We ran PBE+rVV10L on hexagonal NaNbSeS (P-6m2) (under uniaxial strain of -2.25% in the [0001] direction, other dimensions fixed) and found that its electron effective mass is 0.53 electron masses.
When orthorhombic Hf3VO8 (Immm) is calculated with PBEsol, the formation energy is -3.3 eV per atom.